Computed values

O-vacancy defect near the interface of an amorphous Al₂O₃ film on amorphous In₃GaZn₂O₈, 0.4 Å into the amorphous Al2O3 from interface 1, total charge 0, reaction: the O vacancy + H2 → 2 H on its cations / r2SCAN+rVV10 (remark: one path at one site in one model; may include a change elsewhere in the stack; not checked against measurements) / energy of the reaction-path end point relative to the neutral site and H₂ at infinite separation -0.81 eV